First-principles data

GGA-PBEsol predicts that Cd2SnHgS2Te2 [Cm] (remark: doubtful: the cell and its end members may not have kept one structure) has an energy relative to the composition-weighted average of CdHgSTe and CdSnSTe in their Cm forms of 38.47 meV per atom.